## Ca$_{3}$NiIn$_{3}$Ge$_{2}$ in P$\bar{6}$2m, #189
r²SCAN results
avg. Bader charge (Ca): 1.35 e
avg. Bader charge (Ni): -0.83 e
avg. Bader charge (In): -0.14 e
avg. Bader charge (Ge): -1.41 e

## Gd$_{3}$MgAlS$_{7}$ in P6$_{3}$, #173
r²SCAN results
avg. Bader charge (Gd): 1.97 e
avg. Bader charge (Mg): 1.69 e
avg. Bader charge (Al): 2.36 e
avg. Bader charge (S): -1.42 e

## Zr$_{6}$Zn$_{23}$Si in Fm$\bar{3}$m, #225
r²SCAN results
avg. Bader charge (Zr): 1.42 e
avg. Bader charge (Zn): -0.29 e
avg. Bader charge (Si): -1.81 e

## Ru$_{2}$AlGe in P4/mmm, #123
r²SCAN results
avg. Bader charge (Ru): -1.23 e
avg. Bader charge (Al): 2.06 e
avg. Bader charge (Ge): 0.40 e

## C$_{15}$H$_{12}$Cl$_{2}$N$_{2}$ in P$\bar{1}$, #2
r²SCAN+rVV10 results
avg. Bader charge (C): 0.13 e
avg. Bader charge (H): 0.06 e
avg. Bader charge (N): -1.12 e
avg. Bader charge (Cl): -0.26 e

## Mg$_{5}$Ir in C2/m, #12
r²SCAN results
avg. Bader charge (Mg): 1.00 e
avg. Bader charge (Ir): -4.87 e

## CsNF$_{6}$ in R$\bar{3}$m, #166
r²SCAN results
avg. Bader charge (Cs): 0.96 e
avg. Bader charge (N): 1.10 e
avg. Bader charge (F): -0.34 e

## Ca12MgPd5 in Immm
r²SCAN results
avg. Bader charge (Ca): 1.16 e
avg. Bader charge (Mg): -2.90 e
avg. Bader charge (Pd): -2.20 e

## Lu$_{6}$MoSb$_{2}$ in P$\bar{6}$2m, #189
r²SCAN+rVV10 results
avg. Bader charge (Lu): 1.23 e
avg. Bader charge (Mo): -3.34 e
avg. Bader charge (Sb): -2.03 e

## LaZrP$_{2}$ in R$\bar{3}$m, #166
r²SCAN results
avg. Bader charge (La): 1.58 e
avg. Bader charge (Zr): 1.83 e
avg. Bader charge (P): -1.70 e

## Ba2RhPt3Ge4 in P-4m2
r²SCAN results
avg. Bader charge (Ba): 1.29 e
avg. Bader charge (Rh): -0.48 e
avg. Bader charge (Pt): -1.04 e
avg. Bader charge (Ge): 0.25 e

## BaCaTe2 in C2/m
r²SCAN+rVV10 results
avg. Bader charge (Ba): 1.39 e
avg. Bader charge (Ca): 1.50 e
avg. Bader charge (Te): -1.44 e

## Zn$_{3}$In$_{4}$ in P6/mmm, #191
r²SCAN results
avg. Bader charge (Zn): -0.08 e
avg. Bader charge (In): 0.06 e

## Fr$_{2}$NaCmI$_{6}$ in Fm$\bar{3}$m, #225
r²SCAN+rVV10 results
avg. Bader charge (Fr): 0.86 e
avg. Bader charge (Na): 0.86 e
mean net Bader charge per curium atom: 1.79 e
avg. Bader charge (I): -0.73 e

## Rb$_{3}$Cd$_{2}$NiF$_{9}$ in P$\bar{3}$m1, #164
r²SCAN+U results
avg. Bader charge (Rb): 0.91 e
avg. Bader charge (Cd): 1.49 e
avg. Bader charge (Ni): 1.50 e
avg. Bader charge (F): -0.80 e

## Ag2SeBr5 in Cmcm
r²SCAN+rVV10 results
avg. Bader charge (Ag): 0.53 e
avg. Bader charge (Se): 0.62 e
avg. Bader charge (Br): -0.34 e

## Sc6MoAs2 in P-62m
r²SCAN results
avg. Bader charge (Sc): 1.33 e
avg. Bader charge (Mo): -3.80 e
avg. Bader charge (As): -2.10 e

## LiBaCeBr6 in P-31c
r²SCAN+U results
avg. Bader charge (Li): 0.92 e
avg. Bader charge (Ba): 1.61 e
avg. Bader charge (Ce): 2.01 e
avg. Bader charge (Br): -0.76 e

## CaAgMnCl$_{6}$ in P$\bar{3}$1c, #163
r²SCAN+U results
avg. Bader charge (Ag): 0.79 e
avg. Bader charge (Ca): 1.60 e
avg. Bader charge (Mn): 1.54 e
avg. Bader charge (Cl): -0.66 e

## ScRh7 in Fm-3m
r²SCAN results
avg. Bader charge (Sc): 1.59 e
avg. Bader charge (Rh): -0.23 e

## A15 V3Ga in Pm-3n
r²SCAN results
avg. Bader charge (V): 0.40 e
avg. Bader charge (Ga): -1.20 e

## RbCuPuS$_{3}$ in Cmcm, #63
r²SCAN+rVV10 results
avg. Bader charge (Rb): 0.83 e
avg. Bader charge (Cu): 0.47 e
avg. Bader charge (Pu): 1.90 e
avg. Bader charge (S): -1.07 e

## KIrH$_{2}$Cl$_{8}$ in P$\bar{1}$, #2
r²SCAN+rVV10 results
avg. Bader charge (K): 0.89 e
avg. Bader charge (Ir): 1.38 e
avg. Bader charge (H): 0.37 e
avg. Bader charge (Cl): -0.38 e

## Ag$_{2}$AuGa in Pnma, #62
r²SCAN results
avg. Bader charge (Ag): 0.04 e
avg. Bader charge (Au): -0.61 e
avg. Bader charge (Ga): 0.53 e

## rocksalt RbBr in Fm$\bar{3}$m, #225
r²SCAN+rVV10 results
avg. Bader charge (Rb): 0.84 e
avg. Bader charge (Br): -0.84 e

## Rb2TcF6 in P-3m1
r²SCAN results
avg. Bader charge (Rb): 0.93 e
avg. Bader charge (Tc): 2.39 e
avg. Bader charge (F): -0.71 e

## Sc$_{4}$AsP$_{2}$ in Cmcm, #63
r²SCAN results
avg. Bader charge (Sc): 1.52 e
avg. Bader charge (As): -1.95 e
avg. Bader charge (P): -2.06 e

## Sc$_{4}$SiN$_{2}$S in P$\bar{6}$m2, #187
r²SCAN results
avg. Bader charge (Sc): 1.68 e
avg. Bader charge (Si): -1.35 e
avg. Bader charge (N): -1.98 e
avg. Bader charge (S): -1.41 e

## NaCo3(HPO4)2(PO4) in C2/c
r²SCAN+U results
avg. Bader charge (Na): 0.90 e
avg. Bader charge (Co): 1.49 e
avg. Bader charge (H): 0.67 e
avg. Bader charge (P): 3.88 e
avg. Bader charge (O): -1.53 e

## Sr$_{3}$Zn$_{9}$Ga$_{2}$ in Immm, #71
r²SCAN results
avg. Bader charge (Sr): 1.33 e
avg. Bader charge (Zn): -0.36 e
avg. Bader charge (Ga): -0.38 e

## Ba6Bi2PN in P21/c
r²SCAN+rVV10 results
avg. Bader charge (Ba): 1.25 e
avg. Bader charge (Bi): -1.85 e
avg. Bader charge (P): -1.91 e
avg. Bader charge (N): -1.90 e

## Hf$_{2}$MoB$_{6}$ in P6/mmm, #191
r²SCAN results
avg. Bader charge (Hf): 1.70 e
avg. Bader charge (Mo): 0.93 e
avg. Bader charge (B): -0.72 e